First-principles data

According to HISS, a regular Si-Si bond with added H and Cl near the interface of SiO2 on Si(001) (model 2) (z = 1.9 Å into Si, with z = 0 at interface 1) (remark: one site in one model; not checked against measurements) has a binding energy (positive if bound) relative to a free H atom and a free Cl atom (charge +2 before and after) of 4.39 eV, a binding energy (positive if bound) relative to a free H atom and a free Cl atom (charge +1 before and after) of 4.53 eV, a binding energy (positive if bound) relative to a free H atom and a free Cl atom (charge 0 before and after) of 4.70 eV, a binding energy (positive if bound) relative to a free H atom and a free Cl atom (Fermi level at the VBM of Si) of 4.70 eV, a binding energy (positive if bound) relative to a free H atom and a free Cl atom (Fermi level at mid-gap of Si) of 4.70 eV and a binding energy (positive if bound) relative to a free H atom and a free Cl atom (Fermi level at the CBM of Si) of 4.70 eV.